Computed values

IrSbSe (P21/c); GGA-PBEsol; calculated minimum direct band gap 0.721 eV
ferruccite (NaBF4) (Cmcm, No. 63); LDA; calculated minimum direct band gap 8.421 eV
CaOF (C2/m, No. 12), +1.2% isotropic strain within the (001) plane; HSE; calculated minimum direct band gap 6.268 eV; total energy per atom referenced to zero strain 1.638 meV atom⁻¹; average of the two in-plane principal stresses (tension taken as positive) 1.636 GPa
Pb4SnSe2Te3 (R3m, No. 160), P = 4 GPa; HSE; calculated minimum direct band gap 0.501 eV